{"compound": "a-SiO2 with a surface OH coverage of 4.1 per nm²", "system": "reaction O-H* + HfCl4 → O-HfCl3* + HCl at a full inhibitor layer of butyltrihydroxysilane (bound by Si(nBu)(OH)3 + H* → SiC4H11O2* + H2O; 2.8 per nm²), less one molecule per cell,, 1.45 nm² cell, gas at 10 Pa", "method": "transition-state theory on optB88-vdW//r2SCAN+rVV10", "remark": "not checked against measurements; one patch of a glass that a learned potential made; the slab has a lower form; the top may be a constrained point on the way into the layer; with estimated vibrations", "log10 of the net turnover frequency in s⁻¹ at 150 °C, neglecting competing reactions": 4.2, "log10 of the net turnover frequency in s⁻¹ at 250 °C, neglecting competing reactions": 4.1, "log10 of the net turnover frequency in s⁻¹ at 350 °C, neglecting competing reactions": 4.1}
{"compound": "a-Si3N4 with 4.3 NH2/nm² and 4.3 NH/nm²", "system": "reaction [C2H4S2]H* + MoCl5 → [C2H4S2]MoCl4* + HCl at a full inhibitor layer of 1,2-ethanedithiol (bound by ethanedithiol + NH2* → C2H5S2* + NH3; 3.4 per nm²), less one molecule per cell,, 1.16 nm² cell, gas at 10 Pa", "method": "transition-state theory on HSE06-D3(BJ)//r2SCAN+rVV10", "remark": "not checked against measurements; its edge-sharing tetrahedra may be unusually reactive; one patch of a glass that a learned potential made; the reference layer relaxed to a lower form; the slab has a lower form; with estimated vibrations", "log10 of the net turnover frequency in s⁻¹ at 250 °C, neglecting competing reactions": 4.0, "log10 of the net turnover frequency in s⁻¹ at 400 °C, neglecting competing reactions": 3.5, "log10 of the net turnover frequency in s⁻¹ at 550 °C, neglecting competing reactions": 2.9}